Computed values

ordered Rb3AuI1.5Br0.5 [C2/m] / DFT-r2SCAN / hole Fröhlich coupling constant: 10 / Fröhlich α for electrons: 3.9